Computed values

GaHfTaO<sub>6</sub> (space group P312, #149) / r²SCAN+rVV10 / E<sub>f</sub> -3.04 eV per atom
SrMn<sub>2</sub>As<sub>2</sub> (space group I4/mmm, #139) / r2SCAN meta-GGA / E<sub>f</sub> -0.92 eV per atom
MnPCl<sub>8</sub> (space group P4<sub>2</sub>/n, #86) / GGA-PBE / E<sub>f</sub> -0.79 eV per atom
K<sub>3</sub>LaSb<sub>2</sub> (space group P2<sub>1</sub>/m, #11) / r2SCAN meta-GGA / E<sub>f</sub> -0.82 eV per atom
In<sub>2</sub>NF<sub>3</sub> (space group I-42d, #122) / HSE06 hybrid DFT / E<sub>f</sub> -1.60 eV per atom
K<sub>2</sub>NaLaAs<sub>2</sub> (space group Ibam, #72) / r2SCAN meta-GGA / E<sub>f</sub> -0.89 eV per atom
BeGeF<sub>4</sub> (space group R3, #146) / HSE06+D3 / E<sub>f</sub> -2.69 eV per atom
MnNi<sub>9</sub>Ga<sub>2</sub> (space group P4/mmm, #123) / r2SCAN meta-GGA / E<sub>f</sub> -0.25 eV per atom
LaRh (space group Fm-3m, #225) / r2SCAN meta-GGA / E<sub>f</sub> -0.65 eV per atom [experiment: LaRh (Cmcm): formation enthalpy -113 kJ/mol, or -0.584 eV/atom (298 K, high temperature calorimetry)]
Cs2Os2O9 (space group P1), no spin / r2SCAN meta-GGA / E<sub>f</sub> -1.34 eV per atom
TiSnO<sub>3</sub> (space group R-3, #148) / GGA-PBE / E<sub>f</sub> -2.35 eV per atom
Hf<sub>2</sub>FeCoSb<sub>2</sub> (space group P-4m2, #115) / GGA-PBE / E<sub>f</sub> -0.52 eV per atom
Mn<sub>2</sub>FeNi<sub>4</sub>Al (space group P4/mmm, #123) / r2SCAN meta-GGA / E<sub>f</sub> -0.29 eV per atom
NaMnSi2O6 (space group C2/c) / r²SCAN+rVV10 / E<sub>f</sub> -2.72 eV per atom
NaCa<sub>3</sub>TiO<sub>5</sub> (space group C2/m, #12) / r2SCAN meta-GGA / E<sub>f</sub> -2.97 eV per atom
Ac2AuAl (space group Fm-3m) / r2SCAN meta-GGA / E<sub>f</sub> -0.50 eV per atom
SrLaRu4As4 (space group P4/mmm) / r2SCAN meta-GGA / E<sub>f</sub> -0.81 eV per atom
ordered Hf<sub>1.5</sub>Ti<sub>0.5</sub>Ni (space group Fmm2, #42) / GGA-PBE / E<sub>f</sub> -0.30 eV per atom
Rb2LaBr5 (space group Pnma) / HSEsol / E<sub>f</sub> -2.12 eV per atom
NaAgSnTe2 (space group P4/nmm) / HSEsol / E<sub>f</sub> -0.49 eV per atom
CNBr<sub>3</sub> (space group Pnma, #62) / r²SCAN+D4 / E<sub>f</sub> 0.36 eV per atom
alpha-V<sub>3</sub>S / r2SCAN meta-GGA / E<sub>f</sub> -0.62 eV per atom
vanadium(II) bromide (space group Fd-3m, #227) / r²SCAN+U / E<sub>f</sub> -1.21 eV per atom [experiment: VBr2 (CdI2 type, P-3m1): formation enthalpy -1.2 eV/atom (298 K)]
RbReNCl5 (space group P-1) / r²SCAN+rVV10 / E<sub>f</sub> -1.18 eV per atom